{"compound": "clean (110) surface of molybdenum", "system": "C atom (bonded to 3 H and Al) of intact adsorbed AlMe2(OiPr), at a coverage of 0.89/nm²", "method": "r2SCAN ΔSCF on r2SCAN+rVV10 geometries", "remark": "not checked against measurements; at best metastable, as a reacted form is lower", "ΔBE (C 1s, adsorbate-free surface WF added) vs. C bonded to 3 H and Al in the gas-phase DMAI monomer, AlMe2(OiPr) [eV]": -1.44, "initial-state part of the C 1s shift (relative to C bonded to 3 H and Al in gaseous AlMe2(OiPr), after adding the adsorbate-free surface's work function) [eV]": 0.57, "final-state (screening) part of the C 1s shift (relative to C bonded to 3 H and Al in gaseous AlMe2(OiPr), after adding the adsorbate-free surface's work function) [eV]": -2.01}
{"compound": "hydroxylated monoclinic HfO2(-111), with 2.3 terminal OH and 2.3 bridging OH per nm²", "system": "C atom (bonded to 3 H and Ga; C-Ga 1.97 Å) of intact adsorbed GaMe3, coverage 0.76 per nm²", "method": "r2SCAN ΔSCF on r2SCAN+rVV10 geometries", "remark": "not checked against measurements", "ΔE_B(C 1s) relative to gas-phase TMGa (C bound to 3 H and Ga) [eV]": -1.25, "initial-state part of the C 1s shift (relative to C bonded to 3 H and Ga in gaseous GaMe3) [eV]": -0.37, "final-state (screening) part of the C 1s shift (relative to C bonded to 3 H and Ga in gaseous GaMe3) [eV]": -0.88}
{"compound": "(101) surface of α-cristobalite SiO2 with a single-silanol density of 4.9 nm⁻²", "system": "C atom (bonded to H, 2 C and Sc; C-C 1.41 Å, C-Sc 2.49 Å; one of 10 alike) of intact adsorbed ScCp3, at a coverage of 0.61/nm²", "method": "r2SCAN ΔSCF on r2SCAN+rVV10 geometries", "remark": "not checked against measurements; partly dissociated, with a bond stretched by over 18%", "core-level C 1s binding-energy shift (relative to C bonded to H, 2 C and Sc in gaseous ScCp3) [eV]": -0.35, "initial-state part of the C 1s shift (relative to C bonded to H, 2 C and Sc in gaseous ScCp3) [eV]": 0.13, "final-state (screening) part of the C 1s shift (relative to C bonded to H, 2 C and Sc in gaseous ScCp3) [eV]": -0.48}
{"compound": "clean (0001) surface of ruthenium", "system": "C atom (in C10H9Ru; bonded to H, 2 C and Ru; one of 7 alike) of reacted RuCp2 (split into C10H9Ru (on Ru) and H (on Ru)), at a coverage of 0.99/nm²", "method": "r2SCAN ΔSCF on r2SCAN+rVV10 geometries", "remark": "not checked against measurements; other products may be lower", "vacuum-referenced C 1s binding-energy shift (work function of the adsorbate-free surface added) vs. C bonded to H, 2 C and Ru in gas-phase bis(cyclopentadienyl)ruthenium [eV]": -0.73, "initial-state part of the C 1s shift (relative to C bonded to H, 2 C and Ru in gaseous RuCp2, after adding the adsorbate-free surface's work function) [eV]": 1.72, "final-state (screening) part of the C 1s shift (relative to C bonded to H, 2 C and Ru in gaseous RuCp2, after adding the adsorbate-free surface's work function) [eV]": -2.45}
{"compound": "Si(100)-(2×1) slab with one OH at the same end of every dimer in a row and one H at the opposite end", "system": "C atom (in C6H16HfN2; bonded to 3 H and C; one of 2 alike) of the adsorbed product of the step O-H* + O-Hf(NEtMe)3* → (O)2Hf(NEtMe)2* + HNEtMe (earlier: Hf(NEtMe)4 binds at O-H and loses NEtMe as HNEtMe), at a coverage of 0.85/nm²", "method": "PBEsol ΔSCF on r2SCAN+rVV10 geometries", "remark": "not checked against measurements; the product may have lower forms", "C 1s photoelectron peak shift on the binding-energy scale, taking C bonded to 3 H and one C in vapor-phase TEMAH as zero [eV]": -0.72}
{"compound": "SiO2 (nitrided) on SiC (4H polytype, polar planes)", "system": "C atom (bonded to 1 H at 1.11 Å and 3 Si at 1.90 to 1.97 Å; bonded to the added H; 3.8 Å into the 4H-SiC from the interface at the Si face (0001) of 4H-SiC) at interstitial H (charge +1; 4.5 Å into the 4H-SiC from the interface at the Si face (0001) of 4H-SiC) in a stack", "method": "PBEsol ΔSCF on HSE06 geometries", "remark": "atoms' shifts narrowly missed their lab check; one small model of the interface", "C 1s core-level shift relative to the same atom in the defect-free structure [eV]": 1.45, "initial-state C 1s binding energy shift relative to the same atom in the defect-free structure [eV]": 1.48, "contribution of final-state screening to the carbon 1s XPS shift compared with the same atom without the defect [eV]": -0.03}
{"compound": "bare TiN(100) surface", "system": "C atom (bonded to 3 C) of intact adsorbed Pt(MeCp)Me3, at a coverage of 0.86/nm²", "method": "RPBE ΔSCF on r2SCAN+rVV10 geometries", "remark": "not checked against measurements; partly dissociated, with a bond stretched by over 18%", "core-level C 1s binding-energy shift (relative to C bonded to 3 C and Pt in gaseous Pt(MeCp)Me3, after adding the adsorbate-free surface's work function) [eV]": -3.10}
{"compound": "clean (111) surface of iridium", "system": "C atom (in C4MoO4; bonded to O and Mo, and to Ir of the surface) of reacted Mo(CO)6 (split into C4MoO4 (on Ir) and 2 × CO (on Ir)), at a coverage of 0.98/nm²", "method": "r2SCAN ΔSCF on r2SCAN+rVV10 geometries", "remark": "not checked against measurements; other products may be lower", "C 1s core-level shift (work function of the adsorbate-free surface added) with respect to C bound to O and Mo in gaseous molybdenum hexacarbonyl [eV]": -2.45, "initial-state part of the C 1s shift (relative to C bonded to O and Mo in gaseous hexacarbonylmolybdenum, after adding the adsorbate-free surface's work function) [eV]": 0.31, "final-state (screening) part of the C 1s shift (relative to C bonded to O and Mo in gaseous hexacarbonylmolybdenum, after adding the adsorbate-free surface's work function) [eV]": -2.76}
{"compound": "4H-SiC", "space_group": "P63mc", "system": "interstitial Ta, 4H polytype, charge +3, atom: C with 3 Si at 1.86 to 1.98 Å and 1 Ta at 1.93 Å, 1.9 Å from the defect", "method": "HSE06 ΔSCF on r2SCAN geometries", "remark": "such values missed their lab check", "C 1s XPS chemical shift vs. the equivalent site in the defect-free crystal [eV]": 1.60, "C 1s core-level shift with respect to the site-averaged pristine bulk value [eV]": 1.58}
{"compound": "clean Ge(100)-p(2×2) surface with asymmetric dimers", "system": "C atom (bonded to 2 H, O and C) of intact adsorbed EtOH, at a coverage of 0.78/nm²", "method": "PBEsol ΔSCF on r2SCAN+rVV10 geometries", "remark": "not checked against measurements; less sure, as electrons probably drifted into a level that the hole pulls down", "core-level C 1s binding-energy shift (relative to C bonded to 2 H, O and C in gaseous EtOH) [eV]": -0.70}
{"compound": "bare (-111) surface of monoclinic ZrO2", "system": "C atom (bonded to 2 H, N and C, and to Zr of the surface) of intact adsorbed Hf(NEtMe)4, at a coverage of 0.75/nm²", "method": "HSE06 ΔSCF on r2SCAN+rVV10 geometries", "remark": "not checked against measurements", "carbon 1s core-electron binding energy shift (ΔCEBE) from C bonded to 2 H, N and C in gaseous tetrakis(ethylmethylamino)hafnium [eV]": -0.07}
{"compound": "β-Si3N4", "space_group": "P63/m", "system": "C on Si's site next to P on Si's site, charge +1, atom: C with 3 N at 1.38 to 1.41 Å, part of the defect", "method": "HSE06 ΔSCF on r2SCAN geometries", "remark": "such values missed their lab check", "C 1s core-level binding energy shift relative to substitutional C on the Si site in charge state 0 [eV]": 0.18}
{"compound": "amorphous Al2O3 with 7.2 OH groups/nm²", "system": "C atom (bonded to O and 2 C; C-O 1.25 Å, C-C 1.39 to 1.54 Å) of intact adsorbed hexafluoroacetylacetone (enol), at a coverage of 0.90/nm²", "method": "PBEsol ΔSCF on r2SCAN+rVV10 geometries", "remark": "not checked against measurements; one small patch, and a learned potential made the glass; the surface is metastable, as it has a lower form; less sure, as electrons probably drifted into a level that the hole pulls down", "C 1s core-electron binding energy (CEBE) shift relative to C attached to O and 2 C in hexafluoroacetylacetone vapor, with heavy neighbors 1.23, 1.43 and 1.54 Å away [eV]": -1.53}
{"compound": "pristine (001) facet of C54-type TiSi2", "system": "C atom (in C2H5; bonded to 3 H and C, and to Ti of the surface) of reacted GaEt3 (split into C4H10Ga (on Si and Ti) and C2H5 (on Si and Ti)), at a coverage of 0.64/nm²", "method": "RPBE ΔSCF on r2SCAN+rVV10 geometries", "remark": "not checked against measurements; the thin slab distorts; the surface is metastable, as it has a lower form; other products may be lower", "ΔBE (C 1s, adsorbate-free surface WF added) vs. C bonded to 3 H and C in TEGa gas [eV]": -1.34}
{"compound": "clean (111) surface of copper", "system": "C atom (bonded to H and 2 C; one of 2 alike) of intact adsorbed thiophene, at a coverage of 1.14/nm²", "method": "RPBE ΔSCF on r2SCAN+rVV10 geometries", "remark": "not checked against measurements", "core-level C 1s binding-energy shift (relative to C bonded to H and 2 C in gaseous thiophene, after adding the adsorbate-free surface's work function) [eV]": -1.13}